First-principles data

the gas-phase reaction RuCp(dmpd) + NH3 → Ru(dmpd)(NH2) + CpH (dmpd: 2,4-dimethylpentadienyl) was studied in r2SCAN-D4//PBE0-D3(BJ) (remark: not checked against measurements; the saddle lies below the separated products; the barrier from the reactants' complex may be much higher), where its Δ‡H (one step, 298 K, from separated reactants) equals 147.6 kJ mol⁻¹.

the reaction NbF5(g) + Si2Cl6(g) → Nb(SiCl3)F4(g) + SiCl3F(g) was studied in r2SCAN-D4//ωB97X-D3(BJ) (remark: not checked against measurements), where its enthalpy of the singlet transition state relative to the separated reactants at 298 K equals 116.9 kJ mol⁻¹.